## monoclinic ZrO2 in No. 14, Ni(Zr), charge +1, spin 1/2, about C1 symmetry, nucleus: Zr with 7 O at 2.03 to 2.47 Å, 2.47 Å from the atom with the most spin
hybrid DFT (HSE06) results
remark: hardly checked against measurements for such a metal; a lower, rearranged state exists; the isotropic part is numerically unsure by about 3 MHz; the isotropic part lacks core polarization
⁹¹Zr isotropic hyperfine coupling constant: 6.49 MHz